| formula | symmetry | method | result |
|---|---|---|---|
| C8H14F3PS | P-1, No. 2 | r2SCAN+rVV10 | effective electron mass at 2° to the [01−1] direction 3.9 m_0; effective electron mass at 16° to the [1−1−1] direction 46 m_0 |
| CaIrO6Pt | P-31c, No. 163 | r2SCAN | m_e* (∥ ab) 5.0 m_0 |
| InNaO3Rb2 | Cmme, No. 67 | r2SCAN | cell volume per atom 19 Å^3/atom |
| CoSnTeO6 | P-31c | r2SCAN+U shifted to the HSE06 gap | long-wavelength index of refraction 1.98; clamped-ion dielectric permittivity ε(∞) 3.91; index of refraction at 589 nm 2.02; optical anisotropy Δn in the long-wavelength limit 0.074; optical birefringence at 589 nm 0.070; Abbe coefficient 29 |